{"formula": "CuTi6P2", "sg": "P-62m", "xc": "PET-MAD-S 1.6 (machine-learned potential)", "remark": "without LO-TO splitting", "highest zone-center phonon [cm-1]": 369}
{"formula": "V2CrTe4", "sg": "C2/m", "xc": "AM05", "magnetic moment [μB/atom]": 0.5}
{"formula": "B2 cesium bromide", "case": "-0.8% (110) biaxial strain", "xc": "GGA-PBEsol", "electron effective mass [m_e]": 0.29}
{"formula": "InFeIr2", "sg": "P4/mmm", "case": "P4/mmm order with 33% unlike pairs", "xc": "PBEsol+DMFT", "largest lasting moment of a d shell in the paramagnet [μB]": 2.189, "largest instantaneous moment of a d shell [μB]": 2.570}
{"formula": "CsCl3", "sg": "R-3m", "xc": "DD-r2SCANH", "computed band gap [eV]": 6.6}
{"formula": "FeMn", "sg": "Cmmm", "case": "-1.2% (010) biaxial strain", "xc": "GGA-PBEsol", "remark": "doubtful", "density of states within about 0.2 eV of the Fermi level [states/eV per atom]": 0.998, "largest spin moment on one atom [μB]": 1.365, "energy relative to the unstrained cell [meV/atom]": 3.252, "mean in-plane stress, positive in tension [GPa]": -4.094}
{"formula": "Pd6MnNb", "sg": "P4/mmm", "xc": "MACE-MPA-0 (machine-learned potential)", "lowest optical phonon at the zone centre (negative if imaginary) [cm⁻¹]": 88.95}
{"formula": "ordered Mg0.2Hg0.8S0.2Te0.8", "sg": "I-4m2", "xc": "B3PW91", "computed smallest direct gap [eV]": 0.742}
{"formula": "Zr4Cu4Si3Ge", "sg": "Pm", "xc": "PET-OMat-S (machine-learned potential)", "shear modulus (Hill average) [GPa]": 79.91, "Young's modulus (Hill average) [GPa]": 201.7, "Poisson's ratio (Hill average)": 0.262, "longitudinal speed of sound in a polycrystal [km/s]": 6.028, "transverse speed of sound in a polycrystal [km/s]": 3.423, "elastic Debye temperature [K]": 452.0}
{"formula": "YNaSSe", "sg": "R3m", "xc": "DD-r2SCANH", "onset of strong absorption (10 per μm) [eV]": 4.398, "reflectance at 589 nm [%]": 15.26, "refractive index at 589 nm": 2.282, "extinction coefficient at 589 nm": 0.000, "refractive index at 193 nm": 2.634, "extinction coefficient at 193 nm": 0.916}
{"formula": "SrBiPO6", "sg": "P312", "xc": "GGA-PBEsol", "formation energy [eV/atom]": -1.9}
{"formula": "HgCr2N", "sg": "Pmmn", "xc": "PET-OMat-S (machine-learned potential)", "lowest optical phonon at the zone centre (negative if imaginary) [cm⁻¹]": 54.14}
{"formula": "NiIr3Si2", "sg": "Fmmm", "xc": "GGA-PBEsol", "formation energy [eV/atom]": -0.5}
{"formula": "ZnHgSb", "sg": "P63mc", "xc": "r²SCAN", "remark": "doubtful: it includes the strain energy of another functional's geometry", "formation energy [eV/atom]": 0.2}
{"formula": "Sn3SeSTe", "sg": "C2/c", "xc": "SevenNet-0 (machine-learned potential)", "remark": "without LO-TO splitting", "highest zone-center phonon [cm-1]": 165}
{"formula": "CuPt4Ni3", "sg": "P4/mmm", "case": "at 2.5 gigapascals", "xc": "CHGNet 0.3.0 (machine-learned potential)", "volume [Å³/atom]": 13}